GFN1-xTB (tight binding) gives monoclinic GaAl<sub>7</sub>P<sub>2</sub>As<sub>6</sub> in Pm, monoclinic ((100) in-plane biaxial strain of +1%) an E<sub>strained</sub> − E<sub>unstrained</sub> of 1.376 meV atom⁻¹ and an average in-plane normal stress (+ tensile, − compressive) of 1.010 GPa.
PET-MAD-S 1.6 (machine-learned potential) gives Hf5TiC2N4 in C2/m (+0.5% biaxial strain in the (001) plane) an E<sub>strained</sub> − E<sub>unstrained</sub> of 0.918 meV atom⁻¹ and an average in-plane normal stress (+ tensile, − compressive) of 2.513 GPa.